r2SCAN+U+rVV10 gives MnBC5O5Cl2 (space group Fdd2) an O 2p orbital occupancy per atom of 4.4, a centre of gravity of the occupied O 2p states with respect to the top of the valence band of -5.50 eV, a Cl 3p orbital occupancy per atom of 5.2 and a centre of gravity of the occupied Cl 3p states with respect to the top of the valence band of -2.42 eV. DFT-r2SCAN predicts that La6Cu6O17 (space group C2/m) has a La 5d orbital occupancy per atom of 1.1, a barycentre of the filled part of the La 5d band referenced to the Fermi energy of -2.97 eV, a La 4f orbital occupancy per atom of 0.2, a barycentre of the filled part of the La 4f band referenced to the Fermi energy of -1.85 eV, a Cu 3d orbital occupancy per atom of 9.1 and a barycentre of the filled part of the Cu 3d band referenced to the Fermi energy of -3.01 eV. DFT-r2SCAN gives Ti8NbBi2 (space group C2/m) a Bi 6p orbital occupancy per atom of 3.8 and a barycentre of the filled part of the Bi 6p band referenced to the Fermi energy of -3.84 eV. r2SCAN+U gives Co2Fe3Sb(PO4)6 (space group P1) a Sb 5p orbital occupancy per atom of 1.1, a centre of gravity of the occupied Sb 5p states with respect to the top of the valence band of -7.27 eV, a P 3p orbital occupancy per atom of 1.0, a centre of gravity of the occupied P 3p states with respect to the top of the valence band of -5.36 eV, an O 2p orbital occupancy per atom of 5.1 and a centre of gravity of the occupied O 2p states with respect to the top of the valence band of -3.16 eV. r2SCAN+rVV10 predicts that Rb2HfS3 (space group Cmcm) has a Rb 4p orbital occupancy per atom of 6.0, a centre of gravity of the occupied Rb 4p states with respect to the top of the valence band of -10.37 eV, a Hf 5d orbital occupancy per atom of 2.7, a S 3p orbital occupancy per atom of 4.9 and a centre of gravity of the occupied S 3p states with respect to the top of the valence band of -1.67 eV. DFT-r2SCAN gives fluorite-type GdH2 a Gd 5d orbital occupancy per atom of 2.1, a barycentre of the filled part of the Gd 5d band referenced to the Fermi energy of -3.14 eV, a Gd 4f orbital occupancy per atom of 7.0, a barycentre of the filled part of the Gd 4f band referenced to the Fermi energy of -5.54 eV, a H 1s orbital occupancy per atom of 1.1 and a barycentre of the filled part of the H 1s band referenced to the Fermi energy of -4.89 eV. DFT-r2SCAN predicts that V2H (space group I41/amd) has a V 3d orbital occupancy per atom of 4.0, a barycentre of the filled part of the V 3d band referenced to the Fermi energy of -1.51 eV, a H 1s orbital occupancy per atom of 1.2 and a barycentre of the filled part of the H 1s band referenced to the Fermi energy of -7.20 eV. DFT-r2SCAN predicts that CaYSc2Se4 (space group P2/m) has an Y 4d orbital occupancy per atom of 2.2, a Sc 3d orbital occupancy per atom of 1.9, a barycentre of the filled part of the Sc 3d band referenced to the Fermi energy of -3.13 eV, a Se 4p orbital occupancy per atom of 4.9 and a barycentre of the filled part of the Se 4p band referenced to the Fermi energy of -5.08 eV.